When the WSi$_2$(001)/Pca2_1-HfO$_2$(001)/WSi$_2$(001) junction in short circuit with Si termination of both electrodes (8 cation planes thick, tetragonal WSi2 strained to fit the film, abrupt single-domain model, polarization counted from cubic fluorite, polarized from bottom to top, with one O moved from the film's outermost layer into the electrode at the top interface, one per 52 Å², neutral cell) is calculated with r2SCAN+rVV10 (remark: not checked against measurements), the number of electrons that the defect gives the bottom electrode's own atoms (Bader) is 0.13, the number of electrons that the defect gives the top electrode's own atoms (Bader) is -1.15, the Bader charge of the moved O is -1.60 e and the depth of the moved O past the electrode's first metal plane is 2.13 Å.

When a ferroelectric o-phase (Pca21) Hf$_{0.5}$Zr$_{0.5}$O$_2$ (001) layer between two grounded Ti (0001) contacts (8 cation planes thick, ordered alloy, hcp Ti strained to fit the film, abrupt single-domain model, polarization counted from cubic fluorite, polarized from bottom to top, with one O moved from the film's outermost layer into the electrode at the bottom interface, one per 79 Å², neutral cell) is calculated with r2SCAN+rVV10 (remark: not checked against measurements; the film became distorted at an interface), the number of electrons that the defect gives the bottom electrode's own atoms (Bader) is -1.57, the number of electrons that the defect gives the top electrode's own atoms (Bader) is 0.04, the Bader charge of the moved O is -1.51 e and the depth of the moved O past the electrode's first metal plane is 0.98 Å.